With r²SCAN+rVV10, we obtain for AgInTe2 (Pna21) an average QTAIM atomic volume of Ag of 25.5 Å3, an average QTAIM atomic volume of In of 24.6 Å3 and an average QTAIM atomic volume of Te of 41.8 Å3.
Calculations on C14H18N2O4S (P-1) with r²SCAN+rVV10 yield an average QTAIM atomic volume of C of 9.4 Å3, an average QTAIM atomic volume of H of 5.9 Å3, an average QTAIM atomic volume of O of 16.6 Å3, an average QTAIM atomic volume of N of 12.3 Å3 and an average QTAIM atomic volume of S of 7.0 Å3.
Calculations on PtPd2Rh2Fe4 (C2/m, monoclinic) with DFT-r2SCAN yield an average QTAIM atomic volume of Fe of 10.9 Å3, an average QTAIM atomic volume of Rh of 16.1 Å3, an average QTAIM atomic volume of Pd of 15.0 Å3 and an average QTAIM atomic volume of Pt of 17.9 Å3.
Calculations on Cu6SnGe (P-6m2) with DFT-r2SCAN yield an average QTAIM atomic volume of Cu of 12.1 Å3, an average QTAIM atomic volume of Sn of 17.4 Å3 and an average QTAIM atomic volume of Ge of 16.0 Å3.
With DFT-r2SCAN, we obtain for Mg14YLa (P-6m2, hexagonal) an average QTAIM atomic volume of La of 44.6 Å3, an average QTAIM atomic volume of Y of 40.9 Å3 and an average QTAIM atomic volume of Mg of 22.3 Å3.
With r²SCAN+U, we obtain for W2Ac5O12 (P1, triclinic) an average QTAIM atomic volume of Ac of 22.5 Å3, an average QTAIM atomic volume of W of 11.0 Å3 and an average QTAIM atomic volume of O of 15.7 Å3.
Calculations on InBa3Sb2O9 (P-3m1, trigonal) with DFT-r2SCAN yield an average QTAIM atomic volume of Ba of 22.3 Å3, an average QTAIM atomic volume of In of 11.3 Å3, an average QTAIM atomic volume of Sb of 10.0 Å3 and an average QTAIM atomic volume of O of 13.4 Å3.
With r²SCAN+U+rVV10, we obtain for Mn3GeCl8 (R-3m, rhombohedral) an average QTAIM atomic volume of Mn of 11.4 Å3, an average QTAIM atomic volume of Ge of 15.9 Å3 and an average QTAIM atomic volume of Cl of 28.9 Å3.
Calculations on Zr3O3N2 (Cmc21, orthorhombic) with DFT-r2SCAN yield an average QTAIM atomic volume of Zr of 11.0 Å3, an average QTAIM atomic volume of O of 15.3 Å3 and an average QTAIM atomic volume of N of 17.9 Å3.
With DFT-r2SCAN, we obtain for half-Heusler HfCoSb (F-43m) an average QTAIM atomic volume of Hf of 14.5 Å3, an average QTAIM atomic volume of Co of 15.6 Å3 and an average QTAIM atomic volume of Sb of 24.7 Å3.
With DFT-r2SCAN, we obtain for Cr5Te2Se6 (C2/m, monoclinic) an average QTAIM atomic volume of Cr of 11.0 Å3, an average QTAIM atomic volume of Te of 32.4 Å3 and an average QTAIM atomic volume of Se of 27.4 Å3.
Calculations on InAgTl2Br6 (P21/c, monoclinic) with r²SCAN+rVV10 yield an average QTAIM atomic volume of Tl of 31.0 Å3, an average QTAIM atomic volume of Ag of 19.4 Å3, an average QTAIM atomic volume of In of 15.3 Å3 and an average QTAIM atomic volume of Br of 34.2 Å3.